Crystal; Symmetry; Method; Result
CaZn2Si2O7·H2O; Aea2; DFT-r2SCAN; "highest longitudinal piezoelectric constant e 0.36 C m⁻²; largest longitudinal piezoelectric modulus d 4.6 pC/N; largest shear piezoelectric strain coefficient 10.4 pC/N; absolute value of the hydrostatic piezoelectric charge coefficient 1.8 pC/N; maximum longitudinal piezoelectric voltage coefficient g33* 65.1 mV m/N; highest electromechanical coupling constant K² (thickness mode) 1.3 %"
ZnMn2O6; P-31m; r2SCAN+U; "1D u_rms(Zn) at 0 K 0.044 Å; 1D u_rms(Mn) at 0 K 0.039 Å; 1D u_rms(O) at 0 K 0.056 Å"